{"compound": "O interstitial near the amorphous SiO2/amorphous InGaZnO4 interface", "system": "3.7 Å inside a-InGaZnO4 from interface 1, coordinated by 1 O (q = +2) or by 2 Ga and 1 In (q = -2)", "method": "HSE06", "remark": "one site in one model; the glass itself may hold the carrier; includes a wider rearrangement of the stack; the defect moves or rebonds away from this site; not converged with the cell's size; its depth differs with its charge; this method missed its lab check", "(+2/0) charge transition level above the a-InGaZnO4 VBM [eV]": 1.65, "(+2/0) charge transition level below the CBM of amorphous InGaZnO4 [eV]": 0.98, "(+2/0) charge transition level above the a-SiO2 VBM [eV]": 2.02, "(+2/0) charge transition level below the CBM of amorphous SiO2 [eV]": 5.45, "(0/-2) charge transition level above the a-InGaZnO4 VBM [eV]": 1.99, "(0/-2) charge transition level below the CBM of amorphous InGaZnO4 [eV]": 0.63}